When wurtzite lithium bromide is calculated with the RPA on a second structure type (on r2SCAN's orbitals), the random phase approximation (RPA) energy difference, rocksalt (RS) minus this structure is 3 meV per atom. When wurtzite silver bromide (space group P6_3mc) (type: rock salt) is calculated with the RPA on a second structure type (on r2SCAN's orbitals), the random phase approximation (RPA) energy difference, rocksalt (RS) minus this structure is -40 meV per atom. When wurtzite magnesium selenide (space group P6_3mc) (type: rock salt) is calculated with the RPA on a second structure type (on r2SCAN's orbitals), the random phase approximation (RPA) energy difference, rocksalt (RS) minus this structure is -7 meV per atom. When zinc blende mercury sulfide is calculated with the RPA on a second structure type (on r2SCAN's orbitals), the random phase approximation (RPA) energy difference, rocksalt (RS) minus this structure is 130 meV per atom and the absolute RPA energy difference from the rock-salt structure is 130 meV per atom. When lithium astatide (LiAt) (space group F-43m) (type: rock salt) is calculated with the RPA on a second structure type (on r2SCAN's orbitals), the random phase approximation (RPA) energy difference, rocksalt (RS) minus this structure is 1 meV per atom and the absolute RPA energy difference from the rock-salt structure is 1 meV per atom.